First-principles data

monoclinic BaGaTaO5 (barium gallium tantalum oxide) (space group C2/c) / r²SCAN0 / calculated widest gap near the Fermi level 6.247 eV / calculated gap between filled and empty levels 6.247 eV
Tl2HgBr4 (space group C2/m), (001) surface, 7.4 Å film / r2SCAN / calculated band gap 2.77 eV
tetragonal V3Ru4Ni intermetallic (space group I4/mmm), (100) slab, 6.3 Å slab / r2SCAN / density of states within about 0.2 eV of the Fermi level 1.095 states/eV per atom
trigonal CNTi6 (space group P-31c), neutral N vacancy (VN), periodic cell with 48 atoms / r2SCAN / mean outward shift of the defect site's first shell of neighbours 0.010 Å / largest shift of a host atom 0.027 Å